Calculated properties

| formula | space group | method | result |
|---|---|---|---|
| Ba2TlIn | Amm2 | r²SCAN | lightness (L*) 80; a* value -2; b* coordinate in CIELAB colour space -1; chroma in the CIE L*a*b* colour space 2 |
| LuNpO4 | P4/mmm | HSE06 | computed band gap 2.2 eV |
| BaGaBi | P3m1 | r2SCAN+rVV10 | energy offset between the first and second valence bands 1.02 eV |
| Ca2Cu3 | Cmce | r²SCAN | formation energy -0.1 eV/atom |